LuScCCl2 [P2/m]; optB88-vdW; hole eff. mass (directional harmonic avg.) 0.843 m₀; mixing energy relative to Lu2CCl2 and Sc2CCl2 in the R-3m structure 8.163 meV atom⁻¹
ordered Na0.5Li0.5SnI3 [R3]; MS0; hole eff. mass (directional harmonic avg.) 0.348 m₀
PTaO4 [Amm2]; DFT-PBEsol (remark: doubtful); hole eff. mass (directional harmonic avg.) 1.733 m₀
GaAl4P4As [R3m]; TASK; hole eff. mass (directional harmonic avg.) 0.385 m₀
Sb2O2Se [P21/m]; r2SCAN+D4 (remark: doubtful); hole eff. mass (directional harmonic avg.) 0.930 m₀
strontium tin oxide SrSnO2 [Pmmn]; DFT-PBEsol; hole eff. mass (directional harmonic avg.) 1.556 m₀
barium yttrium tantalate [C2/m]; DFT-r2SCAN (remark: doubtful); hole eff. mass (directional harmonic avg.) 1.964 m₀
CaMg2AsP [P3m1], periodic 1/1 multilayer; DFT-PBEsol; hole eff. mass (directional harmonic avg.) 0.291 m₀; G_VRH 40.54 GPa; Young's modulus (Voigt–Reuss–Hill average) 98.21 GPa; frequency of the highest optical mode at Γ in the computed cell 309.2 cm-1; isotropic Poisson ratio (VRH) 0.211; isotropic aggregate VP 6.146 km s⁻¹
SrScAlTeSe3 [Aem2]; DFT-r2SCAN; hole eff. mass (directional harmonic avg.) 0.674 m₀
Ge2As2O [Cmc21]; r2SCAN+D3(BJ); hole eff. mass (directional harmonic avg.) 0.480 m₀
LaGaCO [R-3m]; DFT-r2SCAN; hole eff. mass (directional harmonic avg.) 0.974 m₀
In2Al4As3PSb2 [C2]; DFT-PBEsol; hole eff. mass (directional harmonic avg.) 0.135 m₀; G_VRH 30.89 GPa; Young's modulus (Voigt–Reuss–Hill average) 79.47 GPa; frequency of the highest optical mode at Γ in the computed cell 371.4 cm-1; mixing energy relative to InAl2P2Sb and InAl2As2Sb in the Imm2 structure -0.134 meV atom⁻¹; isotropic Poisson ratio (VRH) 0.286
Ca3NbVO8 [Cm]; N12; hole eff. mass (directional harmonic avg.) 2.579 m₀
LiLa2AgO2Se2 [P-4m2]; DFT-r2SCAN; hole eff. mass (directional harmonic avg.) 0.590 m₀
cadmium zirconium oxide Cd2ZrO4 [Pbam]; DFT-r2SCAN (remark: doubtful); hole eff. mass (directional harmonic avg.) 1.250 m₀
Al5PAs4 [Imm2]; DFT-r2SCAN; hole eff. mass (directional harmonic avg.) 0.289 m₀